Computed values

| crystal | symmetry | case | method | remark | result |
|---|---|---|---|---|---|
| Ba3Bi2O7 | I4/mmm | +2% biaxial strain in the (001) plane | DFT (r2SCAN) | - | N(E) within ~0.4 eV of EF 0.141 states/eV per atom; E_strained − E_unstrained 7.967 meV/atom; mean in-plane stress σ∥ (positive = tensile) 3.611 GPa |
| Sc2TiN3 | Cmcm | - | HSE12s | - | N(E) within ~0.4 eV of EF 0.184 states/eV per atom |
| ordered Zr3Co2Si1.5Ge1.5 | Amm2 | - | DFT (PBEsol) | - | N(E) within ~0.4 eV of EF 0.793 states/eV per atom |
| TaMo3Se6Te2 | Cm | uniaxial strain ∥ [100]: +1% | r2SCAN+D3(BJ) | - | N(E) within ~0.4 eV of EF 0.372 states/eV per atom; E_strained − E_unstrained 0.291 meV/atom; uniaxial stress (+ tensile, − compressive) 0.420 GPa |
| Nb15Ga | Pm-3m | - | OFR2 | - | N(E) within ~0.4 eV of EF 1.159 states/eV per atom |
| TaW3Te8 | P-6m2 | - | r2SCAN+rVV10 | doubtful | N(E) within ~0.4 eV of EF 0.253 states/eV per atom |
| NbSi7C3Ge5 | R3m | - | r2SCAN+SOC | - | N(E) within ~0.4 eV of EF 0.204 states/eV per atom |
| Ta3WTi2C6 | P-3m1 | uniaxial strain ∥ [11-20]: +1% | WC | - | N(E) within ~0.4 eV of EF 0.335 states/eV per atom |
| Ga4Al2N3AsP2 | R3 | - | rMS-RPBEl | - | N(E) within ~0.4 eV of EF 0.073 states/eV per atom |
| AuZnAs | F-43m | - | SCAN+rVV10 | - | N(E) within ~0.4 eV of EF 0.290 states/eV per atom |
| ordered Al0.25Ga0.75SnSe | Pm | cell parameters taken from AlGa3Sn4Te4 | hybrid DFT (HSE06) | - | N(E) within ~0.4 eV of EF 0.110 states/eV per atom |
| Sn4SbAs2 | Fmm2 | - | DFT (LDA) | - | N(E) within ~0.4 eV of EF 0.363 states/eV per atom |
| MgSc3Ru6Ni2 | R3m | - | DFT (PBEsol) | - | N(E) within ~0.4 eV of EF 0.848 states/eV per atom |
| Ti4VGe3 | I4/mcm | uniaxial strain ∥ [110]: +2.4% | DFT (r2SCAN) | - | N(E) within ~0.4 eV of EF 0.797 states/eV per atom; E_strained − E_unstrained 7.398 meV/atom; uniaxial stress (+ tensile, − compressive) 6.480 GPa |
| InAl5N5Sb | Cm | - | hybrid DFT (HSE06) | - | N(E) within ~0.4 eV of EF 0.106 states/eV per atom |
| ordered SnMoSe1.5Te2.5 | Cm | at a pressure of 8 GPa | vdW-DF2 | - | N(E) within ~0.4 eV of EF 0.502 states/eV per atom |
| EuHg | Pm-3m | atoms initially in the CsCl-type arrangement | PBEsol+D3(BJ)+U | - | N(E) within ~0.4 eV of EF 0.605 states/eV per atom; spin polarization near the Fermi level -0.80 %; largest on-site spin moment 6.760 μB |
| MnBBiO | Pmc21 | - | TM | - | N(E) within ~0.4 eV of EF 0.376 states/eV per atom; largest on-site spin moment 3.557 μB |
| Ni8As2P | C2/m | +0.8% biaxial strain in the (001) plane | SOGGA | - | N(E) within ~0.4 eV of EF 0.579 states/eV per atom |
| BiAsTe | Pnma | cell parameters taken from BiAsSe | DFT (LDA) | - | N(E) within ~0.4 eV of EF 0.185 states/eV per atom |
| CrRu2Ni9 | P4/mmm | - | OFR2 | - | N(E) within ~0.4 eV of EF 1.359 states/eV per atom; spin polarization near the Fermi level -9.51 %; largest on-site spin moment 2.686 μB |
| Y3ScPt4Ag4 | Cm | +3.6% uniaxial strain along [100] | r2SCAN+SOC | - | N(E) within ~0.4 eV of EF 0.437 states/eV per atom |
| IrGe4 | P3121 | +2% uniaxial strain along [11-20] | vdW-DF-cx | - | N(E) within ~0.4 eV of EF 0.232 states/eV per atom |
| NbMoO5 | P4/nmm | - | SCAN | - | N(E) within ~0.4 eV of EF 0.315 states/eV per atom |
| Zr8CoPd3 | P4/mmm | on the lattice of Ti8CoPd3 | v2-sregTM | - | N(E) within ~0.4 eV of EF 0.695 states/eV per atom |
| LiBi3O8 | C2/m | - | mBEEF | - | N(E) within ~0.4 eV of EF 0.119 states/eV per atom |
| ScNb2O6 | P2_1 | - | DFT (PBEsol) | - | N(E) within ~0.4 eV of EF 0.394 states/eV per atom; configurational energy (P21/c ordering taken as zero) 2.624 meV/atom |
| Mg3Au2Hg2Sb4 | P-3m1 | - | DFT (LDA) | doubtful: the average over energy may be far from the value at the Fermi level itself, and can even change the other way | N(E) within ~0.4 eV of EF 0.337 states/eV per atom |
| RePt2 | I4_1/amd | - | OFR2 | - | N(E) within ~0.4 eV of EF 0.955 states/eV per atom |
| FePdSe4 | P-1 | - | DFT (r2SCAN) | - | N(E) within ~0.4 eV of EF 0.579 states/eV per atom; configurational energy (P21/c ordering taken as zero) 3.625 meV/atom |
| Pd3NiAu2 | P4/mmm | AFM stacking of FM (110) layers | DFT (PBEsol) | - | N(E) within ~0.4 eV of EF 1.114 states/eV per atom; largest on-site spin moment 0.682 μB; energy with respect to the ferromagnetically initialized state 44.39 meV per Ni atom |
| Sr3TiFe2O9 | P4/mmm | +0.8% uniaxial strain along [110] | TASK | - | N(E) within ~0.4 eV of EF 0.122 states/eV per atom; spin polarization near the Fermi level 38.49 %; largest on-site spin moment 3.622 μB |